DFT results

formula  symmetry  case  theory  remark  result
W  Im-3m  Hf on W's site at the top of the slip by 1/2[1-11] on (110)  RPBE on r2SCAN geometries  not checked against measurements  ΔE_seg (site adjacent to the fault plane, nearest position, negative = segregation favored) -0.200 eV
N in place of one Al atom 2.9 Å below the Al-terminated NiAl(100) surface  -  N relaxes off the site  r2SCAN+rVV10 on rescaled rev-vdW-DF2 geometries  the same calculation in rev-vdW-DF2 missed its lab check on pure metals; run without spin, though it may be magnetic; a host atom moved far off its site; metastable, as a structure with a displaced host atom lies lower; reference state: run without spin, though it may be magnetic  energy change on moving the impurity to this site from an equivalent site 5.7 Å below the surface -1.30 eV